DFT results

| Formula | Symmetry | Method | Vibrational free energy at 50 K [meV/atom] | Vibrational free energy at 100 K [meV/atom] | Vibrational free energy at 200 K [meV/atom] | Vibrational free energy at 298 K [meV/atom] | Vibrational free energy at 600 K [meV/atom] | Vibrational free energy at 1000 K [meV/atom] |
|---|---|---|---|---|---|---|---|---|
| HgMnTe2 | No. 160 | r²SCAN+rVV10 | 15 | 5 | -31 | -78 | -268 | -579 |
| CaLaO(BO3) | No. 62 | r2SCAN meta-GGA | 78 | 76 | 67 | 50 | -36 | -203 |
| BaGdAgS3 | No. 63 | r²SCAN+rVV10 | 28 | 23 | 2 | -31 | -175 | -424 |
| FeCoP | No. 62 | r2SCAN meta-GGA | 51 | 50 | 40 | 22 | -75 | -260 |
| Ni2MnSnO6 | No. 146 | r²SCAN+U | 70 | 70 | 63 | 50 | -27 | -183 |
| Y2VO5 | No. 15 | r²SCAN+U | 64 | 62 | 52 | 35 | -55 | -230 |
| hydrogen sulphide (H2S) | No. 57 | r²SCAN+rVV10 | 156 | 154 | 141 | 123 | 38 | -119 |
| KAs4O6I | No. 191 | r²SCAN+rVV10 | 57 | 53 | 38 | 14 | -96 | -298 |
| SiTe | Cmc21 | r²SCAN+rVV10 | 38 | 32 | 11 | -19 | -155 | -392 |
| DyMgSn | No. 139 | r2SCAN meta-GGA | 25 | 20 | -2 | -36 | -184 | -440 |
| Ir3Si | No. 140 | r2SCAN meta-GGA | 34 | 31 | 13 | -15 | -143 | -372 |
| CaVF6 | No. 2 | r²SCAN+U | 52 | 49 | 35 | 13 | -95 | -295 |